{"compound": "orthorhombic BaInSb", "space_group": "Pnma, No. 62", "system": "silicon incorporated on the antimony sublattice (Si_Sb), substitution level 1/8", "method": "AM05", "remark": "doubtful: it includes the strain energy of another functional's geometry", "ΔE_sub [eV]": 1.26}
{"compound": "tetragonal BaNiRuGe₂", "space_group": "I4̄m2, No. 119", "method": "SevenNet-l3i5 (machine-learned potential)", "remark": "doubtful: it relaxed to a cell whose proportions differ from the given one's by over 8%", "single-crystal elastic constant C44 [GPa]": 25.34, "νH": 0.321, "polycrystalline longitudinal elastic wave velocity vl [km/s]": 3.465, "vt (polycrystal) [km/s]": 1.780, "Debye temperature derived from elastic moduli [K]": 215.2}
{"compound": "In5PAs3Sb", "space_group": "Imm2", "method": "DFT-r2SCAN", "unit-cell parameter a [angstrom]": 4.360, "lattice parameter b [angstrom]": 4.360, "length of lattice vector c [angstrom]": 30.70, "calculated density [g cm⁻³]": 5.415, "average nearest-neighbor distance [angstrom]": 2.649, "minimum interatomic distance [angstrom]": 2.596}
{"compound": "monoclinic Ca₃Ag₆Sn₄Si₂", "space_group": "C2/m, No. 12", "method": "DFT-r2SCAN", "mean interatomic distance between silicon and its 5 nearest neighbouring atoms [angstrom]": 2.558, "mean interatomic distance between tin and its 5 nearest neighbouring atoms [angstrom]": 2.760}
{"compound": "orthorhombic ScInTe₃", "space_group": "Cmc2₁, No. 36", "method": "DFT-r2SCAN", "effective mass of electrons [mₑ]": 0.48}
{"compound": "tetragonal UCoAs₂", "space_group": "P4/nmm, No. 129", "system": "lanthanum incorporated on the uranium sublattice (La_U), substitution level 1/8", "method": "DFT-PBEsol", "unit-cell parameter a [angstrom]": 3.926, "length of lattice vector c [angstrom]": 8.913, "mean distance between the dopant and its 12 nearest neighbours [angstrom]": 3.036, "ΔV/V (per-atom volumes) [%]": 1.807}
{"compound": "orthorhombic MnCuFe₃Al₃", "space_group": "Imm2, No. 44", "method": "PBEsol+DMFT", "max. long-lived d moment (PM state) [μB]": 2.518, "max. instantaneous d moment [μB]": 2.983}
{"compound": "V2FeGa", "space_group": "Ama2", "system": "(110) surface, 7.5 Å film", "method": "PET-OMat-S (machine-learned potential)", "surface energy [J m⁻²]": 2.21}